r2SCAN+rVV10 predicts that La$_{2}$ThO$_{3}$I$_{3}$ (#12) has a formation energy of -2.93 eV/atom.
HSE06 hybrid DFT gives Na$_{2}$CdSe$_{2}$ (#9) a volume of 26.4 Å³/atom.
r2SCAN+rVV10 gives PbO$_{2}$ (#166) a density of 10.26 g/cm³, an energy above competing phases of 104 meV/atom, a cohesive energy of 3.86 eV/atom and a states at Fermi level of 0.04 per eV per atom. Experiment gives PbO2 (P42/mnm) a cohesive energy of 3.34 eV per atom (heats of formation). Experiment gives PbO2 (β, P42/mnm) a density of 9.63 g/cm³.
r2SCAN meta-GGA predicts that LaAuSn (#216) has a magnetic moment of 0.00 μB/atom.
r2SCAN+U gives K$_{2}$MgCrF$_{6}$ (#139) a volume of 13.6 Å³/atom.
DFT (PBE) gives CsTaWO$_{6}$ (#74) a magnetic moment of 0.00 μB/atom.
r2SCAN+rVV10 gives Tl$_{2}$TcCl$_{6}$ (#225) a largest atomic moment of 2.02 μB, a magnetisation of 0.00 T and a lead of parallel spins over the best other order of -14 meV per magnetic atom.
r2SCAN+U gives BaFeAlO$_{4}$ (#173) a density of 4.29 g/cm³ and an energy above competing phases of 49 meV/atom.
r2SCAN+rVV10 predicts that BiAuTe$_{2}$ (#156) has a formation energy of -0.08 eV/atom.
DFT (PBE) predicts that Mg$_{2}$Au (#62) has a bulk modulus of 58 GPa.
HSEsol gives AgCuB$_{2}$S$_{4}$ (#146) a formation energy of -0.35 eV/atom.
r2SCAN+rVV10 predicts that YFeI (P-3m1) (no spin) has a theoretical band gap of 0.00 eV.